DFT results

1. monoclinic HfS3 (P21/m): PBE+D3(BJ) average distance between Hf and its 8 nearest neighbours 2.606 Å